Calculated properties

## TmSeO3Cl (space group Pnma), (010) surface, 6.9 Å film
TM results
net magnetic moment: 0.33 μB per atom

## CuAu-type NbIr, Be incorporated on the Ir sublattice, 1/16 substitution
r²SCAN results
lattice constant a: 2.848 Å
lattice constant c: 3.882 Å
mean distance from the doped site to its 12 nearest neighbours: 2.809 Å
change in volume per atom: -0.576 %

## V7Ru5 (space group Cmmm), (010) surface, 18.9 Å film
HISS results
remark: doubtful: it includes the strain energy of another functional's geometry
surface energy: 2.75 J/m²

## Zr₂TiGe₂ (space group P4/mbm), neutral Zr-site vacancy, 30-atom supercell, elemental reference states
HSE results
remark: doubtful: it includes the strain energy of another functional's geometry
formation energy: 3.83 eV

## Cu₂GeS₂Te (space group Imm2), (1 0 0) slab, 7.8 Å slab
HSE results
calculated smallest direct gap: 1.163 eV

## TaNb₃W₂C₃ (space group P3m1), neutral antisite W on the Ta sublattice, 36-atom supercell, elemental reference states
r²SCAN results
formation energy: 1.07 eV

## Fe₃Pt₂Ni (space group C2/m), (0 1 0) slab, 7.9 Å slab
r²SCAN results
surface energy: 2.14 J/m²

## Fe4Pt5Ni4 (space group I4/m), (101) surface, 6.9 Å film
EAM (force field) results
surface energy: 2.81 J/m²